DFT results

[hybrid DFT (HSE06)] Hf14ZrOsO32 (hafnium zirconium osmium oxide) in P1: theoretical electronic band gap = 2.69 eV
[HSEsol] LaAg5F8 in I-4m2: theoretical electronic band gap = 2.58 eV
[hybrid DFT (HSE06)] CrSi35C36 in P3m1: theoretical electronic band gap = 2.54 eV
[hybrid DFT (HSE06)] FeSi-type osmium monosilicide in P213: theoretical electronic band gap = 1.13 eV [expt.: band gap = 0.34 eV (cubic)]